Calculated properties

Task: estimate the r2SCAN ΔSCF on r2SCAN+rVV10 geometries result for an N atom (bonded to 2 C and Hf; N-C 1.45 Å, N-Hf 2.07 Å; one of 2 alike) of intact adsorbed Hf(NMe2)4 on hydroxylated monoclinic HfO2(-111), with 2.3 terminal OH, 2.3 bridging OH and 2.3 H2O per nm² (coverage 0.76 per nm²) (remark: not checked against measurements; at best metastable, as a reacted form is lower; a bond of the surface opens).
Answer: N 1s binding energy shift relative to N bonded to 2 C and one Hf in gas-phase TDMAH -0.80 eV, initial-state contribution to the N 1s core-level shift relative to N bonded to 2 C and Hf in gas-phase Hf(NMe2)4 0.09 eV and part of the N 1s core-level shift arising from screening of the core hole, referenced to N bonded to 2 C and Hf in tetrakis(dimethylamino)hafnium vapor -0.89 eV

Q: What does r2SCAN+rVV10 give for the band of the O-H stretch of weakly hydrogen-bonded OH bonded to Ga and In (one mode per cell) at the reacting site after the step O-H* + Si2Cl6 → O-Si(SiCl3)Cl2* + HCl (SiCl3 = trichlorosilyl) on amorphous InGaZnO4 with 6.9 OH per nm² (1.2 nm² cell) (remark: one small patch, and a learned potential made the glass; the product may have lower forms)?
A: The mean internuclear distance r of the bonds taking part in the stretch is 0.967 Å, the longitudinal Cartesian force constant between the bonded atoms is 47.2 eV/Å² and the H-bond length d(H···Cl) is 2.52 Å.